cyclic C(C(CH)(CH2))CCHC(CH3)CHCH adsorbed on Ru(10-15) was studied in rev-vdW-DF2, where its d(C_ads–Ru_surf), shortest equals 2.05 angstrom and its max. C-C bond length (adsorbate) equals 1.51 angstrom.